Simulation summary

crystal, system, method, remark, reactant adsorption energy (negative if bound) [eV], net energy change from isolated reactants to isolated products [eV], "net energy change for adsorption plus surface reaction, starting from separated reactants and excluding product desorption [eV]", desorption energy E_des of the gaseous product [eV]
α-cristobalite SiO2(101) with 4.9 single silanols per nm², "reaction O-BBr2* + H2O → O-BBr(OH)* + HBr (co-reactant's ligand exchange; following O-H* + BBr3 → O-BBr2* + HBr; the grafted B is bonded to one O of the surface), 1.63 nm² cell", HSE06-D3(BJ)//r²SCAN+rVV10 with a CCSD(T) cluster correction, not checked against measurements, -1.06, -0.56, -0.90, 0.34